formula  symmetry  system  theory  ΔE_sub [eV]
4H-BaO₃Ru  P6₃/mmc, #194  substitutional Sb impurity at the Ru site, 1 out of 8  PBEsol  -0.47